Computed values

Q: What does vdW-DF3-opt1 give for Ge6Ru7Zr4 (Im-3m)?
A: The density of states within about 0.4 eV of the Fermi energy is 0.597 states/eV per atom.

Task: estimate the HSE06 result for Pt5AlSn (P4/mmm).
Answer: density of states within about 0.4 eV of the Fermi energy 0.357 states/eV per atom

Task: estimate the rev-vdW-DF2 result for neutral Va_As in AsPt (P-3m1) (simulation box of 36 atoms).
Answer: density of states within about 0.4 eV of the Fermi energy 0.417 states/eV per atom

Q: What does r²SCAN+SOC give for BiGePt2 (Pbcm)?
A: The density of states within about 0.4 eV of the Fermi energy is 0.432 states/eV per atom.

Q: What does HSE06 give for Zr_Hf in HfN2Ta (P-3m1) (1/9 substitution)?
A: The density of states within about 0.4 eV of the Fermi energy is 0.334 states/eV per atom.

Task: estimate the HSE12s result for Co2NiSi5Ti (P3m1).
Answer: density of states within about 0.4 eV of the Fermi energy 0.275 states/eV per atom

Task: estimate the PBEsol result for a neutral Ru vacancy in Ba3Ru2ZnO9 (P-3m1) (30-atom cell).
Answer: density of states within about 0.4 eV of the Fermi energy 0.626 states/eV per atom

Task: estimate the HSE06 result for a neutral Al vacancy in Pt3AgCu2Al2 (Pmmm) (32-atom cell).
Answer: density of states within about 0.4 eV of the Fermi energy 0.204 states/eV per atom

Q: What does PBEsol give for N_O (next to 2 Hf and 1 W) in Hf2O8TiW (C2) (1/24 substitution)?
A: The density of states within about 0.4 eV of the Fermi energy is 0.405 states/eV per atom, the near-EF spin polarization is 38.00 %, the cell spin magnetic moment is 2.964 μ_B and the maximum site-projected spin moment is 0.593 μ_B.

Q: What does LDA give for V4W5 (I4/mmm)?
A: The density of states within about 0.4 eV of the Fermi energy is 0.809 states/eV per atom.

Task: estimate the r²SCAN+rVV10 result for In3Pd2 (P-3m1).
Answer: density of states within about 0.4 eV of the Fermi energy 0.262 states/eV per atom

Task: estimate the r2SCAN result for Pt2CuGa (Fmmm).
Answer: density of states within about 0.4 eV of the Fermi energy 0.242 states/eV per atom

Q: What does PBEsol give for Fe3Pt (P6_3/mmc)?
A: The density of states within about 0.4 eV of the Fermi energy is 1.290 states/eV per atom, the near-EF spin polarization is -26.88 % and the maximum site-projected spin moment is 2.622 μ_B.
Experimentally, Fe3Pt (ordered fcc, Pm-3m) has an ordered moment of 2.7 μB (for Fe).

Task: estimate the WC result for Sn_Mn in AlB2-type manganese diboride (1/8 substitution).
Answer: density of states within about 0.4 eV of the Fermi energy 0.415 states/eV per atom, near-EF spin polarization -8.30 %, cell spin magnetic moment 2.599 μ_B and maximum site-projected spin moment 2.799 μ_B

Task: estimate the GFN1-xTB (tight binding) result for 2H-niobium disulfide (remark: doubtful: it relaxed to a cell whose proportions differ from the given one's by over 8%).
Answer: density of states within about 0.4 eV of the Fermi energy 1.019 states/eV per atom

Task: estimate the HSE06 result for Ca substituting for Mg (site 1 of 2) in Mg3HfZr12 (P4/mmm) (1 in 6).
Answer: density of states within about 0.4 eV of the Fermi energy 0.912 states/eV per atom

Task: estimate the HSEsol result for La8P4S2Se (C2/m).
Answer: density of states within about 0.4 eV of the Fermi energy 0.430 states/eV per atom and alloy formation enthalpy from the C2/m parent compounds La8P4S3 and La8P4Se3 -0.413 meV/atom

Q: What does r2SCAN give for Ge_O in cupric oxide (P4_2/mmc) (12.5% Ge-doped)?
A: The density of states within about 0.4 eV of the Fermi energy is 0.479 states/eV per atom.

Task: estimate the PBEsol result for GaMnV (I4mm).
Answer: density of states within about 0.4 eV of the Fermi energy 0.826 states/eV per atom

Q: What does r2SCAN give for Sb_Ta in Ba2O6RuTa (Fm-3m) (1/4 substitution)?
A: The density of states within about 0.4 eV of the Fermi energy is 0.258 states/eV per atom, the near-EF spin polarization is -77.02 %, the cell spin magnetic moment is 4.021 μ_B and the maximum site-projected spin moment is 0.735 μ_B.

Task: estimate the HISS result for Al2HfTi (P4/mmm).
Answer: density of states within about 0.4 eV of the Fermi energy 0.434 states/eV per atom

Q: What does PBEsol give for a neutral Te interstitial in Y2TeS (P63/mmc) (32-atom cell)?
A: The density of states within about 0.4 eV of the Fermi energy is 0.323 states/eV per atom.

Task: estimate the LDA (VWN) result for Al3Ir (P6_3/mmc).
Answer: density of states within about 0.4 eV of the Fermi energy 0.229 states/eV per atom

Q: What does MS-B86bl give for BC2Ca3La6Sn3 (C2/m)?
A: The density of states within about 0.4 eV of the Fermi energy is 0.449 states/eV per atom.

Task: estimate the HSE06 result for a neutral Bi vacancy in BaAgBi (P-6m2) (24-atom cell).
Answer: density of states within about 0.4 eV of the Fermi energy 0.220 states/eV per atom

Task: estimate the HSE06 result for Fe_Mo (next to 4 S and 2 Se) in Mo3S4Se4V (Imm2) (1/6 substitution).
Answer: density of states within about 0.4 eV of the Fermi energy 0.029 states/eV per atom

Task: estimate the HSE06 result for a neutral N interstitial in TiHf5C5N (P2/m) (24-atom cell).
Answer: density of states within about 0.4 eV of the Fermi energy 0.166 states/eV per atom

Q: What does HSE06 give for neutral Va_Ir in Ir3Ti2Zr3 (P6_3/mcm) (simulation box of 32 atoms)?
A: The density of states within about 0.4 eV of the Fermi energy is 0.792 states/eV per atom.

Q: What does PBEsol give for Gd_Y in Au3Pt2Y3 (P31m) (1/9 substitution)?
A: The density of states within about 0.4 eV of the Fermi energy is 0.578 states/eV per atom, the near-EF spin polarization is -1.78 %, the cell spin magnetic moment is 7.099 μ_B and the maximum site-projected spin moment is 6.962 μ_B.

Q: What does PBEsol give for neutral Al_Ga (site 1 of 2) in Al12Ga3Zn (P4/mmm) (simulation box of 32 atoms)?
A: The density of states within about 0.4 eV of the Fermi energy is 0.412 states/eV per atom.

Q: What does HSE06 give for As4CaNi6 (P-6m2)?
A: The density of states within about 0.4 eV of the Fermi energy is 0.346 states/eV per atom.

Q: What does r²SCAN+rVV10 give for Ge substituting for Ta (site 2 of 2) in 6R-TaS2 (R3m) (1 in 8)?
A: The density of states within about 0.4 eV of the Fermi energy is 0.381 states/eV per atom.